{"formula": "Hg2Tl4Cl3F", "sg": "C222", "xc": "r2SCAN meta-GGA", "mean distance from Cl to its 4 nearest neighbours [Å]": 2.987}